crystal  space group  case  method  remark  substitution energy [eV]
WMoO6  P4mm  Ta substitutional on Mo, site fraction 1/4  PBEsol  -  -1.28
Ru3CoNi4  P2/m  Pt substitutional on Ni (next to 4 Ni and 8 Ru), site fraction 1/16  PBEsol  -  0.09
Ta3WMo3  R3m  Sc substitutional on Ta (site 3 of 3), -2.25% (0001) epitaxial strain, dopant fraction 1/12  PBEsol  -  0.89
Ga2In3As5  Cm  Ge substitutional on In (site 3 of 3), site fraction 1/9  rev-vdW-DF2  doubtful: it includes the strain energy of another functional's geometry  0.56